Calculated properties

Calculations on the reaction CHC(CF3)O* + O* → CC(CF3)O* + OH* on Ru(0001) with optB88-vdW//rev-vdW-DF2 (remark: not checked against measurements) yield a reaction energy at infinite separation of the adsorbed species of 0.58 eV.
Calculations on the gas-phase dissociative electron attachment e⁻ + GeMeI3 → GeMeI2 + I⁻ with ωB97M-V//ωB97X-D3(BJ) (remark: not checked against measurements) yield a thermodynamic threshold energy at 0 K of -0.41 eV.
With B2GP-PLYP-D3(BJ)//ωB97X-D3(BJ), we obtain for gaseous SnCl3(OtBu) (name: (tert-butoxo)trichlorotin) (remark: not checked against measurements) an ionisation energy (vertical) of 10.49 eV, a vertical electron affinity of 0.88 eV, an AEA of 2.12 eV and an anion VDE of 3.41 eV.
Calculations on an O atom (bonded to 3 Ga; 3.68 Å from the defect) at interstitial H (charge -1; as H on metal; nearest metals Ga at 1.5 Å, Ga at 2.0 Å, Ga at 3.2 Å, Zn at 3.3 Å and Ga at 3.6 Å) in amorphous GaZnO_x (Ga/Zn = 5/1) with HSE06 on r2SCAN geometries (remark: such values missed their lab check; a learned potential made the glass; usually not the lowest form at this charge; includes a lasting rearrangement of the glass) yield a C_Q (e²qQ/h) of ¹⁷O of 5.57 MHz.